Computed values

| formula | space group | system | functional | remark | result |
|---|---|---|---|---|---|
| ordered Sn0.2Ge0.4Si0.4 | C2/m, #12 | - | r²SCAN+rVV10 | - | volume 23.4 Å³/atom |
| LiTl2In3F12 | P2_1/c, #14 | (10-2) slab, a different cut | r²SCAN+rVV10 | - | surface energy 0.45 J/m2 |
| Cu3Ga3Si5P8S4 | C2, #5 | - | HSE06 | - | formation energy -0.46 eV/atom |
| Mn3AlB4 | Pmmm, #47 | - | r2SCAN | - | bulk modulus 152 GPa |
| CaAu3Ga4 | P4/mmm, #123 | - | r²SCAN+rVV10 | - | density 9.63 g/cm³; energy above competing phases 11 meV/atom; cohesive energy 3.66 eV/atom; states at Fermi level 0.33 per eV per atom |
| KTaMoO6 | Cc, #9 | gap: HSE06, wavelength: 589, thickness: 500 | an independent-particle absorption spectrum (r²SCAN, shifted to HSE06's gap) | - | calculated height of the onset of absorption above the band gap 0.23 eV; refractive index at 589 nm 2.05; birefringence at 589 nm 0.048 |
| Ti4GeC3 | R-3m, #166 | - | r2SCAN | - | mean surface energy of the equilibrium shape 1.70 J/m²; flatness of the equilibrium shape 1; elongation of the equilibrium shape 1.06; sphericity of the equilibrium shape 0.83; formation energy of a 5 nm particle -0.750 eV per atom |
| GaAlGeSiSe2 | R-3m, #166 | - | r²SCAN+rVV10 | - | shear modulus 24 GPa; Young's modulus 60 GPa |
| ordered Sn0.5Ge1.5O3 | R3, #146 | - | HSE06 | - | calculated band gap 3.66 eV |
| ordered Ta5Te2.5Se6.5 | Cmc2_1, #36 | - | a learned potential, on slabs that it relaxed and DFT didn't | - | mean surface energy of the equilibrium shape, from slabs that a learned potential relaxed and DFT didn't 0.81 J/m²; share of the equilibrium shape on its main form of face, from slabs that a learned potential relaxed and DFT didn't 37 %; flatness of the equilibrium shape, from slabs that a learned potential relaxed and DFT didn't 1.63; elongation of the equilibrium shape, from slabs that a learned potential relaxed and DFT didn't 1.07; sphericity of the equilibrium shape, from slabs that a learned potential relaxed and DFT didn't 0.90 |
| ScSb3Se6 | P2_1/c, #14 | - | r²SCAN+rVV10 | - | shear modulus 13 GPa; Young's modulus 35 GPa |
| YNi4Ge | P6222 | (10-10) surface | RPBE | - | adsorption energy of whole N2 in RPBE -1.13 eV |
| Li6MgTe4 | Cmcm | - | r2SCAN | - | density 3.42 g/cm³; energy above competing phases 24 meV/atom; cohesive energy 2.99 eV/atom |
| Cu5S3 | C2/m, #12 | (201) slab | PBEsol | perhaps lowered by a distortion | surface energy 0.44 J/m2 |
| Sn2O3 | Iba2 | - | HSE06 | - | calculated band gap 2.30 eV |
| AgZn2AlTe4 | I-42m, #121 | (110) slab | r2SCAN | - | surface energy 0.32 J/m2 |